{"formula": "As2Te3 (arsenic telluride)", "case": "neutral As_Te (6-fold site) in a sheet, supercell of 35 atoms", "xc": "HSE06", "remark": "doubtful", "E_vac − EF [eV]": 5.17}
{"formula": "AgZrHf", "sg": "P4/mmm", "case": "(110)-oriented surface, thickness t = 6.8 Å", "xc": "r²SCAN+SOC", "calculated Eg [eV]": 0.00}
{"formula": "Ga6InP7", "sg": "P1", "xc": "HSE06", "calculated max. energy gap near EF [eV]": 2.292, "calculated electronic gap between occupied and empty levels [eV]": 2.292}
{"formula": "Ta3GeN", "sg": "Cmcm", "case": "Bi_Ge, 1 out of 6", "xc": "r2SCAN", "substitution energy [eV]": 3.12}
{"formula": "KB2SbO6", "sg": "R-3", "case": "Mo_Sb, 1 out of 4", "xc": "WC", "remark": "doubtful: it includes the strain energy of another functional's geometry", "substitution energy [eV]": -0.90}
{"formula": "HgAg2GeSSe3", "sg": "Cm", "case": "Bi_Ge, 1 out of 4", "xc": "optB88-vdW", "remark": "doubtful: it includes the strain energy of another functional's geometry", "substitution energy [eV]": 0.92}
{"formula": "Rh3CaO4", "sg": "Pm-3n", "case": "neutral v_Rh, 32-atom supercell, elemental reference states", "xc": "LDA", "remark": "doubtful: it includes the strain energy of another functional's geometry", "formation energy [eV]": 1.48}
{"formula": "SrScPt2In", "sg": "I-4m2", "xc": "r²SCAN+SOC", "near-Fermi-level density of states (DOS, window half-width ≈ 0.4 eV) [states/eV per atom]": 0.589}
{"formula": "beta-Ge3N4", "sg": "P63/m", "case": "Re substituting for Ge, 1 in 18", "xc": "PBEsol", "remark": "doubtful: two programs disagree under PBEsol", "max. atomic spin moment ms [μ_B]": 0.405}
{"formula": "GdPdSb", "case": "(10-10) film, about 8 Å thick, with Ni for the outermost Pd", "xc": "r2SCAN", "net magnetization [μ_B/atom]": 2.34}
{"formula": "ordered Hf0.5Zr0.5STe", "sg": "Cm", "case": "2D sheet, thickness 1 layer", "xc": "r²SCAN+D3(BJ)", "E_form [eV per atom]": -1.37}
{"formula": "InPdBa", "sg": "P213", "case": "(001)-oriented surface, thickness t = 10.7 Å", "xc": "r²SCAN+SOC", "E_vac − EF [eV]": 3.15}
{"formula": "CuAsO2", "sg": "P-1", "xc": "PBEsol+D3(BJ)", "remark": "doubtful: it includes the strain energy of another functional's geometry", "E_form [eV per atom]": -0.74}
{"formula": "Cr4W", "sg": "I4/m", "xc": "SCAN", "near-Fermi-level density of states (DOS, window half-width ≈ 0.4 eV) [states/eV per atom]": 0.659}
{"formula": "CuNbSe2", "sg": "P63mc", "case": "(11-20)-oriented surface, thickness t = 8.8 Å", "xc": "BEEF-vdW", "electron affinity [eV]": 4.63}
{"formula": "Sc4Au2CuGa", "sg": "R-3m", "case": "(11-20) surface, 9.4 Å film", "xc": "PBEsol", "surface energy γ [J/m²]": 1.27}
{"formula": "Mo4W4Nb3", "sg": "C2/m", "xc": "HSE06", "near-Fermi-level density of states (DOS, window half-width ≈ 0.4 eV) [states/eV per atom]": 0.379}
{"formula": "ordered Cd0.625Hg0.375Se0.75Te0.25", "sg": "P1", "case": "neutral v_Se (site 1 of 6), 32-atom supercell, elemental reference states", "xc": "TPSS", "remark": "doubtful: it includes the strain energy of another functional's geometry", "formation energy [eV]": 1.53}
{"formula": "ordered W0.4Mo0.6Se2", "case": "P_Se (site 2 of 5) in a sheet, 1 out of 20", "xc": "LDA", "ionisation energy [eV]": 5.55}
{"formula": "Sn2CaTe3", "sg": "P-3m1", "case": "(10-10)-oriented surface, thickness t = 15.4 Å", "xc": "LDA", "remark": "doubtful: it includes the strain energy of another functional's geometry", "surface energy γ [J/m²]": 0.51}
{"formula": "Sn2Ru3Sc", "sg": "P-3m1", "case": "neutral v_Sn (site 2 of 3), supercell of 36 atoms", "xc": "r2SCAN", "remark": "doubtful", "near-Fermi-level density of states (DOS, window half-width ≈ 0.4 eV) [states/eV per atom]": 0.688}
{"formula": "NbZr4C4", "sg": "I4/m", "case": "Hf_Zr, 1 out of 16", "xc": "PBEsol", "near-Fermi-level density of states (DOS, window half-width ≈ 0.4 eV) [states/eV per atom]": 0.410}
{"formula": "Ti5Si4", "sg": "P41212", "case": "Ga_Si (site 2 of 2), 1 out of 16", "xc": "PBEsol", "near-Fermi-level density of states (DOS, window half-width ≈ 0.4 eV) [states/eV per atom]": 0.650}
{"formula": "HgCsFCl2", "sg": "P21/m", "xc": "MS-B86bl", "calculated Eg [eV]": 2.94}
{"formula": "Al5P3As2", "sg": "C2", "case": "(100) surface, 8.8 Å film", "xc": "HLE17", "calculated Eg [eV]": 0.95}
{"formula": "H3SeBr", "sg": "R3m", "xc": "rev-vdW-DF2", "remark": "doubtful: it relaxed to a cell whose proportions differ from the given one's by over 8%", "elastic constant C44 [GPa]": 10.33, "Poisson's ratio (Hill)": 0.287}
{"formula": "Pb3Zn2S2Te3", "sg": "Cm", "case": "(010) surface, 4.1 Å film", "xc": "HSE06", "average nearest-neighbor distance [Å]": 2.551, "slab thickness between the outermost nuclei [Å]": 3.181, "shortest interatomic distance d_min [Å]": 2.275}
{"formula": "Mo3VS6Se2", "sg": "Pm", "case": "neutral Se vacancy (next to 1 Mo and 2 V), 24-atom cell, from the pure elements", "xc": "rVV10", "formation energy [eV]": 1.90}
{"formula": "NiIr2", "sg": "Pnma", "case": "neutral v_Ir (site 1 of 2), supercell of 24 atoms", "xc": "r²SCAN+SOC", "near-Fermi-level density of states (DOS, window half-width ≈ 0.4 eV) [states/eV per atom]": 1.255}
{"formula": "ordered PtS0.75Se0.75Te0.5", "sg": "P1", "case": "vanadium-for-Pt substitution (next to 5 S and 1 Se), 1 out of 8", "xc": "r²SCAN+D3(BJ)", "lattice parameter along the a axis [Å]": 3.743, "b-axis length [Å]": 6.475, "cell parameter along the c axis [Å]": 10.89, "mean distance between the dopant and its 6 nearest neighbours [Å]": 2.498, "change in cell volume per atom [%]": -0.827}
{"formula": "CmSe2", "sg": "P4/nmm", "case": "As_Se (8-fold site), 1 out of 16", "xc": "r2SCAN", "near-Fermi-level density of states (DOS, window half-width ≈ 0.4 eV) [states/eV per atom]": 0.141, "max. atomic spin moment ms [μ_B]": 6.808}
{"formula": "TmPd2Sn", "sg": "Fm-3m", "case": "(110) surface, 4.7 Å film", "xc": "r2SCAN", "remark": "doubtful: the cell isn't fully relaxed", "E_vac − EF [eV]": 3.12}